DFT results

Calculations on a full inhibitor layer of aniline (bound by aniline + OH* → C6H6N* + H2O) on GaN(0001) with 75% of the surface Ga atoms bearing OH and 25% bearing H<sub>2</sub>O (in-plane cell area 1.05 nm², areal density of 2.9 molecules/nm²) with r2SCAN+rVV10 (remark: this method missed its lab check on layers' densities and losses; sensitive to the site; some protons have moved; the slab has a lower form; this layer may not form) yield a mean reaction energy per molecule of 0.09 eV.

Calculations on a full inhibitor layer of 1,3-diisopropylimidazol-2-ylidene (bound by IiPr → C9H15N2* + ½ H2) on bare TiN(100) surface (in-plane cell area 1.78 nm², areal density of 1.7 molecules/nm²) with rev-vdW-DF2//r2SCAN+rVV10 (remark: r2SCAN+rVV10 missed its lab check on layers' densities and losses; its electronic state is in doubt) yield a mean reaction energy per molecule of -1.27 eV.

Calculations on a full inhibitor layer of benzenethiol (bound by PhSH → C6H5S* + ½ H2) on clean (0001) surface of ruthenium (in-plane cell area 1.57 nm², areal density of 1.9 molecules/nm²) with optB88-vdW//r2SCAN+rVV10 (remark: r2SCAN+rVV10 missed its lab check on layers' densities and losses) yield a mean reaction energy per molecule of -3.63 eV.